First-principles data

Crystal & Space group & Case & Functional & Remark & Result \\
\hline
NiAl2 & Immm & (001) surface, 16.0 Å film & DFT (r2SCAN) & doubtful: it includes the strain energy of another functional's geometry & surface energy 1.80 J/m² \\
CuCoGe$_2$ & Pmn2$_1$, orthorhombic & - & vdW-DF2 & doubtful: it includes the strain energy of another functional's geometry & formation energy 0.35 eV per atom \\
(100) orthorhombic PdSi surface & - & 5.5 Å slab & DFT (r2SCAN) & doubtful & density of states within about 0.2 eV of the Fermi level 0.391 states/eV per atom \\
(110) NiCoFe$_2$ surface & P4/mmm, tetragonal & 8.1 Å slab & DFT (LDA) & - & net magnetic moment 1.95 μB per atom \\
ScGeSbTe4 & R3m & - & rev-vdW-DF2 & - & density of states within about 0.4 eV of the Fermi level 0.127 states/eV per atom \\
IrBa$_2$O$_4$ & I4/mmm, tetragonal & substitutional P impurity at the O site (next to 1 Ir), 1-in-20 replacement & DFT (PBE) & - & density of states within about 0.4 eV of the Fermi level 0.489 states/eV per atom \\
W$_2$Ta$_2$CN$_3$ & P3m1, trigonal & - & MACE-MPA-0 (machine-learned potential) & - & formation energy -0.51 eV per atom \\
ordered GaSe$_{0.5}$S$_{0.5}$ & P3m1, trigonal & two-dimensional structure, 2 monolayers & DFT (LDA) & doubtful & electron affinity 4.44 eV \\
SnGe$_2$Si$_3$N$_8$ & Pm, monoclinic & substitutional C impurity at the N site (site 2 of 8), doped with 6.25% carbon & DFT (PBEsol) & - & calculated gap between filled and empty levels 0.510 eV \\
Al$_2$NP & P3m1, trigonal & - & BLYP & without LO-TO splitting & highest zone-center phonon frequency 611 cm⁻¹ \\
rammelsbergite (NiAs2) & Pnnm & Al substituting for Ni, 25% Al & DFT (PBEsol) & - & lattice constant a 4.786 Å; lattice constant b 5.885 Å; lattice constant c 3.620 Å; mean distance from the doped site to its 6 nearest neighbours 2.535 Å; change in volume per atom 5.828 % \\
ordered Ge$_{1.5}$Si$_{1.5}$N$_4$ & C2, monoclinic & neutral N vacancy (site 4 of 4), supercell of 28 atoms & DFT (PBEsol) & doubtful: the moment doesn't fit the electron count, so bands are partly filled on this k-mesh & net spin moment of the cell 0.772 μB; largest spin moment on one atom 0.097 μB \\
PdInSn & P3m1 & (11-20) surface, 5.1 Å film & revPBE & doubtful & density of states within about 0.2 eV of the Fermi level 0.647 states/eV per atom \\
(010) ordered GeS$_{0.5}$Te$_{0.5}$ surface & Cm, monoclinic & 6.0 Å slab & DFT (PBEsol) & - & mean distance to the nearest neighbour 2.485 Å; distance between the film's outermost nuclei 4.146 Å; shortest distance between two atoms 2.227 Å \\
Ge$_2$BiSb$_3$Te$_8$ & Pm, monoclinic & two-dimensional structure, 1-layer slab & vdW-DF-cx & doubtful & electron affinity 4.20 eV \\
BiSbTe$_3$ & - & two-dimensional structure & DFT (PBEsol) & - & electron affinity 4.35 eV \\